r2SCAN+D4 run on AsITe (space group P21/m) finished: mass per unit volume = 5.46 g/cm³, formation energy with respect to competing phases = -30 meV per atom
r2SCAN with spin-orbit coupling run on TlAsSe2 (space group P21) finished: r²SCAN band gap including spin–orbit coupling = 1.19 eV
r2SCAN hyperfine tensor run on ClV⁺ in strained 3C-SiC (side: Sn, back: Sn, ε = (0, +2, −2)%) finished: ¹³C hyperfine dipole–dipole term b at the C1 position = 18.9 MHz
r2SCAN+rVV10 run on O5OsSr (space group P4/nmm) finished: formation energy per atom = -1.71 eV/atom